compound; space group; system; method; ΔEf [eV]
WO3; No. 14; neutral O monovacancy (VO), O-rich; r²SCAN; 3.77
EuRh2B2N; I4/mmm; neutral N vacancy, N-rich; r²SCAN; 2.20
Li2MgSiO4; No. 7; neutral O monovacancy (VO), O-rich; r²SCAN; 6.43
ScHf2N3; No. 194; neutral N monovacancy (VN), N-rich; r²SCAN; 4.43